* monoclinic Cd$_{2}$Hg$_{2}$ZnS$_{5}$(010) surface in No. 8, film 4.1 angstroms in thickness: HSE12s CBM depth below vacuum 3.71 eV